Ag2LaAs2 (space group P-3m1) / SevenNet-l3i5 (machine-learned potential) / volume: 24 Å³/atom